Simulation summary

* Al3CoO8Sr2 (P21): PBE+U unit-cell parameter a 5.234 angstrom, length of lattice vector b 9.014 angstrom, lattice constant c 8.610 angstrom, β angle of the conventional unit cell 93.40 °
* CuNiSeTe (R3m), at a pressure of 12 GPa: PET-OMat-S (machine-learned potential) volume 16.0 A^3/atom
* Fe3NiP2 (Pmc21): PBE maximum site-projected spin moment 2.030 μ_B
* Ge3O8Zr (Cmmm): PBEsol Debye temperature from elastic constants 672.5 K